formula & space group & case & functional & remark & result \\
\hline
TaScBa$_2$O$_6$ & No. 123 & - & PBEsol & - & volume 13.8 Å³/atom \\
zirconium monosulfide & No. 129 & silver on the zirconium site, substitution level 1/16 & HSE06 & doubtful: it includes the strain energy of another functional's geometry & substitution energy 2.18 eV \\
Cu3Zn & I4/mmm & Ga substituting for Zn, 1 in 9 & HSE06 & - & substitution energy -0.24 eV \\
In$_2$SrGe$_2$O$_8$ & No. 147 & - & PBEsol & - & bulk modulus 79 GPa \\
Ga4As3Sb & Cm & Bi substituting for Sb (site 2 of 2), 1 in 6 & MS-PBEl & - & theoretical gap between filled and empty levels 0.000 eV \\
orthorhombic LaYO3 & Pnma & - & PBEsol0 & - & theoretical widest gap near the Fermi level 7.037 eV; theoretical gap between filled and empty levels 7.037 eV \\
Cs$_5$HF$_4$ & No. 87 & (110) facet, 20.1 Å slab & PET-MAD-S 1.6 (machine-learned potential) & - & surface energy 0.24 J/m2 \\
Ni3Si4 & R-3m & (11-20) surface, 5.4 Å film & HSE06 & - & theoretical band gap 0.00 eV \\